First-principles data

With DFT-PBEsol, we obtain for tetragonal mercuric oxide an E_f of -0.22 eV per atom. In experiments on HgO (Pnma), the formation enthalpy is -90.7 kJ/mol (298.15 K, red form).
With DFT-r2SCAN, we obtain for Mg2Ni3As [R-3m] an E_f of -0.38 eV per atom.
Calculations on Hf3Ti2Se9Te [No. 156] with r2SCAN+D3(BJ) yield an E_f of -1.41 eV per atom.
Calculations on Mg3HgTeSe3 [No. 44] with DFT-PBEsol yield an E_f of -0.86 eV per atom.